Simulation summary

| Formula | Symmetry | Case | Method | Remark | Result |
|---|---|---|---|---|---|
| HfAu4 | I4/mmm | - | SevenNet-l3i5 (machine-learned potential) | without LO-TO splitting | highest zone-center phonon frequency 120 cm-1 |
| RhV3Ta2 | R-3m | - | HSE06 hybrid DFT | without LO-TO splitting | highest zone-center phonon frequency 385 cm-1 |
| Ag2BaNb2O7 | I4/mmm | - | DFT-LDA | - | volume 13.7 Å³/atom |
| Zr4PbCdC2 | P-6m2 | - | DFT-LDA | - | density of states within about 0.2 eV of the Fermi level 0.516 states/eV per atom |
| ScSb3Se4Te2 | Cm | -1% uniaxial strain along [010] | DFT-LDA | - | hole mass (harmonic mean over directions) 0.595 m_e |
| MnP-type molybdenum monoarsenide | - | +1.5% uniaxial strain along [010], other dimensions held | HSEsol | - | computed band gap 0.00 eV |
| Ag3Na3As2 | R-3m | - | r2SCAN meta-GGA | - | onset of strong absorption (10 per μm) 1.436 eV; reflectance at 589 nm 38.69 %; refractive index at 589 nm 3.503; extinction coefficient at 589 nm 1.605; refractive index at 193 nm 1.052; extinction coefficient at 193 nm 1.551 |
| ordered Zr0.5Ti3.5AuAg | I4mm | +0.75% biaxial strain in the (001) plane | r2SCAN meta-GGA | - | lattice constant a 4.304 Å; lattice constant c 22.87 Å; density 8.120 g/cm³; mean distance to the nearest neighbour 2.837 Å; shortest distance from Zr to its first shell of neighbours 2.932 Å; longest distance from Zr to its first shell of neighbours 3.045 Å |
| BiHgP | R3m | - | DFT-LDA | - | formation energy 0.20 eV/atom |
| FePd3Ni2 | Cmmm | - | PBEsol+DMFT | - | largest lasting moment of a d shell in the paramagnet 2.926 μB; largest instantaneous moment of a d shell 3.045 μB |
| SnFe3S2 | P63/mmc | - | rVV10+SOC | - | net magnetic moment 1.20 μB/atom |
| VHf8 | I4/mmm | on the lattice of Nb8V | DFT (PBEsol) | - | computed band gap 0.00 eV |
| Zn3FeSc4 | P4/mmm | - | MS1 | - | density of states within about 0.2 eV of the Fermi level 0.650 states/eV per atom |
| Al5B2P5As2 | Imm2 | - | HSE06 hybrid DFT | - | computed smallest direct gap 1.301 eV |
| LaGeNO2 | Pmma | - | r2SCAN meta-GGA | - | formation energy -2.06 eV/atom |
| In7P5As2 | I-4m2 | +3% biaxial strain in the (100) plane | vdW-DF-cx | - | computed band gap 0.00 eV |